Calculated properties

r2SCAN gives Sc2Rh4InAl (P4/mmm) a heat of formation of -1.04 eV/atom.

r2SCAN predicts that AgLa2Rh (R3m, no. 160) has a mean Bader atomic volume of lanthanum of 24.9 Å³, a mean Bader atomic volume of rhodium of 29.9 Å³ and a mean Bader atomic volume of silver of 34.9 Å³.